Computed values

oxygen vacancy near the a-Al2O3/a-InGa3Zn2O8 interface, 2.6 Å into the amorphous InGa3Zn2O8 from interface 1 by TASK (remark: one site in one model; one charge is only metastable; the glass itself may hold the carrier; includes a wider rearrangement of the stack; a lower structure may be missing; the same calculation in HSE06 missed its lab check) -> thermodynamic charge-state transition energy (+2/+1) measured from the valence band top of amorphous InGa3Zn2O8 2.93 eV
V_O + N near the interface of a-HfO2 on a-InGa3Zn2O8, 0.1 Å into the amorphous HfO2 from interface 2 by r²SCAN (remark: one site in one model; a metastable level in HSE06; the glass itself may hold the carrier; includes a wider rearrangement of the stack; its depth differs with its charge; the same calculation in HSE06 missed its lab check) -> thermodynamic charge-state transition energy (+4/+3) measured from the valence band top of amorphous InGa3Zn2O8 1.11 eV